Relaxed structures from a DFT study of O on P's site at the P core of the 30° Shockley partial in InP (F-43m)

They can include metastable forms and reference structures, such as a clean host or a free molecule. Learned potentials proposed many of the starting structures, and made any amorphous part.

The defect in the dipole's cell (In288OP287, charge +1), relaxed in r2SCAN:
576
Lattice="22.3452 -20.4671 0.9988 21.172 20.4671 -0.9253 0 0 16.707" pbc="T T T"
P 13.008 9.793 -0.404
In 27.553 7.222 -0.257
P 27.515 9.781 -0.257
In 15.44 10.635 -0.273
In 29.908 10.654 -0.341
P 17.901 6.387 -0.226
P 25.147 6.373 -0.196
In 20.324 7.227 -0.191
P 20.288 9.782 -0.207
In 22.702 10.629 -0.204
P 15.464 13.194 -0.249
P 22.698 13.186 -0.165
In 17.889 14.042 -0.172
In 25.103 14.039 -0.201
In 17.978 3.837 -0.15
In 25.224 3.817 -0.135
P 17.956 16.599 -0.08
P 25.12 16.597 -0.119
In 20.378 17.465 -0.061
In 15.855 0.435 0.048
In 22.946 0.407 0.024
P 18.297 -3.834 0.211
In 27.998 -2.985 0.235
P 13.506 -0.469 0.158
In 13.544 -3.028 0.306
P 30.528 -7.243 0.394
P 32.971 -3.746 0.368
In 11.167 -6.529 0.504
In 32.945 -6.324 0.484
P 11.207 -4.001 0.535
P 8.735 -7.267 0.622
In 6.329 -2.982 0.746
In 35.411 -2.926 0.848
P 6.349 -0.405 0.866
In 3.993 0.447 0.971
P 42.95 -0.444 1.091
In 40.555 0.423 1.162
P 4.313 2.978 1.229
P 35.613 -0.395 1.277
In 6.755 3.726 1.411
In 35.921 3.889 1.516
P 6.933 6.292 1.468
P 35.966 6.442 1.557
In 9.349 7.188 1.594
P 9.893 -0.517 1.676
P 11.887 2.911 1.727
P 33.517 3.13 1.688
In 31.145 7.293 1.702
P 31.128 9.842 1.731
In 11.791 10.671 1.661
In 14.342 3.829 1.847
P 14.255 6.384 1.767
P 28.763 6.389 1.826
P 16.658 9.787 1.825
In 26.315 10.632 1.837
In 28.828 3.827 1.887
P 21.532 6.376 1.904
In 16.688 7.232 1.854
In 23.944 7.225 1.892
P 23.908 9.782 1.882
In 19.081 10.633 1.881
P 19.089 13.189 1.919
P 26.305 13.192 1.873
In 21.504 14.04 1.934
P 31.261 -0.457 1.979
P 19.193 2.973 1.955
P 26.43 2.967 1.957
In 21.609 3.82 1.969
P 21.552 16.597 2.027
In 23.959 17.455 1.998
P 24.178 -0.449 2.11
In 19.355 0.423 2.137
In 26.579 0.412 2.071
In 21.912 -16.619 2.234
P 16.951 -0.429 2.192
In 12.228 0.386 2.172
P 19.512 -17.485 2.291
P 21.998 -14.063 2.328
In 24.411 -13.212 2.33
In 21.996 -6.397 2.338
P 21.931 -3.842 2.265
In 17.107 -2.985 2.306
In 24.346 -3 2.27
In 33.503 0.663 2.331
In 17.196 -13.192 2.394
P 24.441 -10.656 2.366
P 17.2 -10.637 2.426
In 19.608 -9.796 2.373
In 26.862 -9.819 2.408
P 26.857 -7.261 2.382
P 19.584 -7.24 2.36
P 14.71 -3.845 2.414
P 29.232 -3.846 2.357
In 31.65 -2.953 2.393
In 14.754 -6.404 2.452
In 29.277 -6.402 2.46
In 9.93 -3.017 2.501
P 31.724 -10.706 2.569
In 12.372 -9.81 2.567
P 12.354 -7.256 2.614
P 34.158 -7.224 2.601
In 7.531 -6.426 2.717
In 36.594 -6.399 2.826
P 7.553 -3.866 2.77
In 7.654 0.632 2.81
P 36.651 -3.841 2.918
In 39.098 -3.009 3.015
P 2.947 -0.455 3.094
P 39.362 -0.46 3.234
In 0.561 0.428 3.156
O 7.492 2.768 3.228
In 36.972 0.375 3.347
P 37.09 2.96 3.57
P 10.61 6.363 3.741
In 34.771 7.274 3.663
In 32.377 3.99 3.804
P 32.342 6.52 3.794
In 13.064 7.26 3.844
P 13.015 9.813 3.776
In 29.925 10.667 3.831
In 11.133 3.91 3.878
In 27.56 7.24 3.915
P 27.526 9.798 3.917
In 15.449 10.651 3.905
P 15.455 13.208 3.929
P 15.548 2.971 3.981
P 30.035 2.967 3.963
In 17.981 3.822 4.031
In 25.224 3.822 4.037
P 17.901 6.377 3.955
P 25.156 6.38 3.978
In 20.324 7.227 3.988
P 20.295 9.784 3.97
In 22.71 10.639 3.974
P 22.721 13.2 4.011
In 17.882 14.046 4.01
In 25.131 14.064 3.976
In 30.121 0.387 4.106
P 22.821 2.967 4.065
P 17.937 16.601 4.111
P 25.201 16.632 4.055
In 20.356 17.462 4.125
P 27.732 -0.456 4.198
P 20.586 -0.44 4.212
In 15.679 0.423 4.247
In 22.982 0.414 4.19
P 23.084 -17.481 4.329
In 25.483 -16.611 4.32
In 20.725 -2.993 4.35
In 18.307 -16.628 4.392
P 25.62 -14.059 4.421
In 20.789 -13.21 4.424
P 23.207 -7.247 4.435
P 25.565 -3.856 4.379
P 18.321 -3.842 4.386
In 27.983 -2.999 4.419
P 13.237 -0.441 4.38
P 18.383 -14.065 4.471
In 28.044 -13.208 4.493
P 20.809 -10.651 4.461
P 28.088 -10.655 4.512
In 16 -9.799 4.527
In 23.222 -9.803 4.452
P 15.975 -7.246 4.523
In 18.379 -6.398 4.452
In 25.628 -6.412 4.461
P 32.986 -3.734 4.542
In 13.477 -3 4.484
P 13.598 -10.648 4.622
In 30.513 -9.802 4.631
P 30.532 -7.232 4.568
In 11.11 -6.344 4.671
In 32.95 -6.315 4.66
P 11.048 -3.745 4.688
P 8.73 -7.242 4.796
In 6.442 -2.962 4.883
In 35.452 -2.969 5.02
P 6.734 -0.37 5
In 4.255 0.417 5.124
In 33.59 0.656 5.131
In 6.883 3.688 5.174
P 42.869 -0.446 5.29
In 40.479 0.427 5.37
P 4.426 2.965 5.35
P 35.836 -0.471 5.481
P 6.961 6.277 5.504
In 35.947 3.899 5.676
P 35.973 6.449 5.741
In 9.351 7.199 5.812
In 11.792 10.674 5.849
P 33.561 3.108 5.862
In 31.138 7.303 5.9
P 31.125 9.849 5.912
P 11.959 2.88 6.045
In 28.815 3.832 6.029
P 14.258 6.373 5.958
P 28.757 6.393 5.998
In 16.69 7.232 6.033
P 16.66 9.788 6
In 26.314 10.626 6.014
P 19.202 2.974 6.136
P 26.419 2.967 6.131
In 14.394 3.817 6.087
In 21.617 3.82 6.147
P 21.536 6.376 6.081
In 23.947 7.223 6.066
P 23.907 9.78 6.058
In 19.084 10.633 6.056
P 19.097 13.19 6.09
P 26.3 13.184 6.056
In 21.512 14.045 6.104
P 31.468 -0.384 6.181
P 21.572 16.603 6.189
In 23.98 17.473 6.153
P 24.15 -0.452 6.304
P 16.978 -0.439 6.291
In 19.375 0.423 6.275
In 26.54 0.413 6.273
In 21.901 -16.615 6.43
P 19.497 -17.482 6.475
P 21.993 -14.059 6.508
In 24.404 -13.201 6.505
P 24.442 -10.646 6.543
P 19.58 -7.238 6.546
In 21.993 -6.398 6.522
P 14.711 -3.857 6.545
P 21.926 -3.843 6.453
P 29.258 -3.822 6.53
In 17.106 -2.994 6.462
In 24.341 -3.003 6.454
In 17.203 -13.188 6.573
P 17.2 -10.633 6.613
In 19.608 -9.794 6.556
In 26.865 -9.808 6.595
P 26.867 -7.248 6.561
In 14.757 -6.414 6.611
In 29.288 -6.383 6.636
In 31.679 -2.908 6.569
In 12.136 0.345 6.583
P 31.726 -10.699 6.735
In 12.372 -9.817 6.703
P 12.354 -7.264 6.699
P 34.157 -7.222 6.778
In 7.522 -6.43 6.9
In 9.933 -3.102 6.926
In 36.592 -6.401 7.02
P 7.524 -3.873 6.983
P 36.64 -3.845 7.127
In 39.078 -2.993 7.206
P 2.996 -0.431 7.186
In 7.695 0.46 7.243
In 0.599 0.434 7.271
P 8.103 2.985 7.416
P 39.301 -0.442 7.46
In 36.909 0.456 7.604
P 9.942 -0.624 7.748
P 37.091 3.011 7.762
In 34.757 7.288 7.841
P 10.587 6.327 7.913
In 10.552 3.758 7.97
In 32.361 3.908 7.952
P 32.349 6.464 7.961
In 13.012 7.226 8.02
P 13.011 9.793 7.952
In 29.905 10.653 8.01
P 29.997 3.001 8.128
P 17.91 6.391 8.134
In 27.552 7.22 8.097
P 20.292 9.786 8.149
P 27.514 9.778 8.095
In 15.442 10.637 8.082
P 15.467 13.195 8.105
In 30.177 0.453 8.21
P 15.601 2.972 8.193
P 22.817 2.963 8.249
In 18.011 3.842 8.219
In 25.224 3.816 8.22
P 25.146 6.373 8.158
In 20.331 7.232 8.165
In 22.706 10.631 8.151
P 22.701 13.188 8.19
In 17.892 14.045 8.181
In 25.106 14.038 8.154
P 25.132 16.595 8.235
P 27.784 -0.439 8.344
P 17.962 16.601 8.274
In 20.385 17.469 8.293
P 20.539 -0.436 8.401
In 15.882 0.431 8.404
In 22.947 0.408 8.381
P 23.15 -17.477 8.483
In 25.575 -16.616 8.47
In 20.705 -2.989 8.529
P 13.543 -0.488 8.527
In 18.32 -16.617 8.583
P 25.638 -14.065 8.575
In 28.08 -13.282 8.613
In 20.795 -13.205 8.607
P 20.816 -10.647 8.639
In 23.229 -9.802 8.632
P 23.216 -7.245 8.613
In 18.362 -6.392 8.633
In 25.636 -6.405 8.638
P 18.295 -3.833 8.568
P 25.579 -3.848 8.554
In 27.997 -2.984 8.588
P 18.389 -14.057 8.652
P 28.103 -10.705 8.666
In 15.982 -9.793 8.707
P 15.952 -7.235 8.707
P 30.528 -7.238 8.743
P 32.971 -3.744 8.721
In 13.555 -3.047 8.664
P 13.569 -10.619 8.802
In 30.513 -9.808 8.803
In 11.175 -6.566 8.844
In 32.946 -6.322 8.838
P 11.226 -4.048 8.861
P 8.732 -7.268 8.969
In 6.347 -3 9.089
In 35.41 -2.926 9.202
P 6.4 -0.433 9.225
In 4.06 0.467 9.335
P 42.957 -0.44 9.447
In 40.561 0.425 9.516
P 35.61 -0.394 9.631
P 4.422 3 9.568
In 6.873 3.828 9.571
P 6.934 6.377 9.746
In 35.918 3.893 9.871
P 35.964 6.446 9.913
P 9.979 -0.635 9.991
P 33.515 3.131 10.042
In 9.363 7.212 9.973
In 11.797 10.678 10.021
P 11.891 2.92 10.085
P 14.252 6.385 10.124
In 31.143 7.295 10.055
P 31.125 9.844 10.084
In 14.304 3.832 10.216
In 28.827 3.826 10.241
P 28.762 6.388 10.18
In 16.68 7.232 10.21
In 23.945 7.223 10.248
P 16.658 9.788 10.18
P 23.907 9.78 10.236
In 19.08 10.634 10.235
In 26.314 10.627 10.191
P 26.305 13.184 10.227
P 31.259 -0.456 10.332
P 19.2 2.973 10.328
P 26.429 2.966 10.312
In 21.613 3.821 10.331
P 21.533 6.375 10.261
P 19.092 13.192 10.273
In 21.506 14.044 10.287
In 23.973 17.467 10.348
In 26.578 0.411 10.426
P 21.564 16.602 10.378
P 24.178 -0.451 10.467
In 12.245 0.407 10.515
In 19.358 0.422 10.498
P 19.535 -17.482 10.644
In 21.943 -16.622 10.589
P 21.93 -3.842 10.621
In 24.346 -3.003 10.627
P 16.954 -0.429 10.558
P 22.012 -14.064 10.679
In 24.427 -13.217 10.679
P 24.449 -10.661 10.717
In 19.607 -9.794 10.73
P 26.863 -7.276 10.731
P 19.583 -7.238 10.716
In 21.996 -6.397 10.694
P 29.231 -3.847 10.709
In 17.105 -2.984 10.664
In 31.649 -2.953 10.746
In 33.501 0.664 10.685
In 17.196 -13.19 10.75
P 17.198 -10.635 10.783
In 26.877 -9.839 10.753
In 14.749 -6.405 10.811
In 29.277 -6.403 10.812
P 14.709 -3.847 10.781
In 9.962 -3.1 10.845
P 31.731 -10.685 10.913
In 12.37 -9.811 10.925
P 12.35 -7.258 10.974
P 34.163 -7.218 10.953
In 7.531 -6.431 11.071
P 7.557 -3.877 11.129
In 36.597 -6.396 11.181
In 7.828 0.435 11.159
P 36.654 -3.838 11.271
In 39.1 -3.007 11.367
P 2.972 -0.439 11.44
In 0.581 0.434 11.505
P 39.361 -0.458 11.583
In 36.971 0.377 11.698
P 8.127 2.94 11.703
P 37.095 2.962 11.92
In 34.769 7.278 12.02
In 10.583 3.727 12.107
P 10.589 6.309 12.08
P 32.341 6.522 12.148
P 13.008 9.789 12.127
In 32.375 3.992 12.158
In 13.004 7.221 12.191
In 29.924 10.667 12.186
P 15.522 2.972 12.34
P 30.034 2.967 12.317
P 17.893 6.374 12.309
P 25.156 6.378 12.333
In 20.315 7.222 12.342
In 27.56 7.238 12.27
P 20.289 9.779 12.324
P 27.525 9.796 12.272
In 15.435 10.641 12.257
In 22.704 10.632 12.328
P 15.454 13.201 12.282
In 25.122 14.05 12.328
P 22.823 2.965 12.425
In 17.956 3.819 12.39
In 25.225 3.821 12.394
P 22.714 13.192 12.365
In 17.879 14.042 12.362
P 25.187 16.613 12.408
In 22.982 0.413 12.547
In 30.12 0.386 12.46
P 17.937 16.599 12.462
In 20.356 17.462 12.473
P 27.732 -0.459 12.552
P 20.586 -0.442 12.572
In 15.66 0.426 12.603
P 23.14 -17.476 12.676
In 18.313 -16.627 12.739
In 25.561 -16.616 12.671
P 25.569 -3.867 12.732
P 18.319 -3.841 12.744
In 20.723 -2.994 12.705
P 13.216 -0.428 12.743
P 18.39 -14.064 12.822
P 25.634 -14.063 12.774
In 20.798 -13.211 12.774
In 28.059 -13.229 12.838
P 20.815 -10.652 12.812
In 23.231 -9.808 12.804
P 23.211 -7.252 12.788
In 18.377 -6.397 12.808
In 25.636 -6.426 12.814
In 13.469 -2.982 12.844
In 27.984 -3.002 12.773
P 28.1 -10.668 12.864
In 15.997 -9.797 12.883
P 15.972 -7.244 12.882
P 30.533 -7.228 12.921
P 32.987 -3.731 12.895
P 13.595 -10.643 12.983
In 30.52 -9.797 12.981
In 11.108 -6.344 13.037
In 32.952 -6.312 13.012
P 11.047 -3.746 13.066
P 8.728 -7.243 13.154
In 6.428 -2.997 13.259
P 6.731 -0.434 13.345
In 35.453 -2.968 13.372
In 4.281 0.424 13.477
In 33.589 0.657 13.483
P 42.868 -0.445 13.628
In 40.479 0.429 13.716
P 35.835 -0.47 13.833
P 4.442 2.976 13.753
In 6.877 3.807 13.83
P 6.94 6.364 13.934
In 35.947 3.899 14.026
P 35.975 6.449 14.092
In 9.364 7.213 14.129
P 33.561 3.108 14.214
In 11.796 10.678 14.192
P 11.822 2.897 14.304
P 14.233 6.364 14.302
In 31.139 7.305 14.255
P 31.125 9.851 14.267
In 14.263 3.803 14.395
In 28.817 3.832 14.384
P 21.532 6.373 14.434
P 28.758 6.393 14.353
In 16.665 7.22 14.382
In 23.944 7.22 14.42
P 16.65 9.778 14.352
P 23.905 9.777 14.412
In 19.074 10.626 14.409
In 26.313 10.624 14.368
P 19.091 13.183 14.444
P 26.298 13.181 14.41
P 31.469 -0.384 14.535
P 19.192 2.972 14.487
P 26.422 2.966 14.486
In 21.608 3.818 14.501
In 21.505 14.039 14.457
P 21.562 16.597 14.541
In 23.968 17.466 14.501
P 16.965 -0.436 14.648
In 19.364 0.422 14.63
In 26.542 0.411 14.627
P 24.153 -0.456 14.658
P 19.505 -17.481 14.819
In 21.912 -16.617 14.763
P 21.928 -3.846 14.806
In 17.101 -2.99 14.817
In 24.344 -3.007 14.805
P 22.003 -14.06 14.858
In 17.205 -13.188 14.923
In 24.417 -13.204 14.861
P 24.45 -10.65 14.897
In 19.611 -9.795 14.907
P 26.873 -7.265 14.918
P 19.583 -7.239 14.898
In 21.996 -6.4 14.873
P 14.705 -3.849 14.902
P 29.259 -3.825 14.884
In 31.679 -2.909 14.922
In 12.088 0.413 14.934
P 17.202 -10.634 14.965
In 26.879 -9.829 14.954
In 14.754 -6.407 14.967
In 29.29 -6.388 14.991
P 31.73 -10.686 15.089
In 12.369 -9.806 15.064
P 12.349 -7.25 15.071
P 34.159 -7.219 15.13
In 7.522 -6.434 15.262
In 9.915 -3.07 15.3
In 36.593 -6.399 15.37
P 7.518 -3.88 15.361
P 36.641 -3.844 15.479
P 2.975 -0.438 15.514
In 39.079 -2.993 15.557
In 0.582 0.432 15.616
In 7.661 0.45 15.577
P 39.302 -0.441 15.808
In 36.91 0.455 15.955
P 8.055 2.961 16.017
P 9.912 -0.584 16.134
P 37.091 3.01 16.11
In 34.759 7.287 16.192
In 10.518 3.77 16.301
In 32.363 3.908 16.305
P 10.584 6.333 16.253
P 32.351 6.463 16.314
In 13.009 7.227 16.366
P 15.557 2.971 16.496
P 29.999 3.001 16.482
In 30.178 0.452 16.564
P 22.817 2.962 16.599
P 27.786 -0.44 16.698
P 23.114 -17.481 16.839
In 25.526 -16.616 16.819
P 20.538 -0.437 16.751
In 18.32 -16.618 16.926
P 25.63 -14.066 16.946
P 25.58 -3.849 16.906
In 20.706 -2.99 16.88
P 18.39 -14.058 17.002
In 28.074 -13.283 17.041
In 20.795 -13.207 16.954
P 20.817 -10.649 16.99
In 23.23 -9.802 16.983
P 23.217 -7.246 16.965
In 18.364 -6.392 16.984
In 25.637 -6.406 16.988
P 28.101 -10.708 17.056
In 15.984 -9.794 17.058
P 15.955 -7.235 17.057
P 13.572 -10.621 17.155
In 30.514 -9.815 17.161
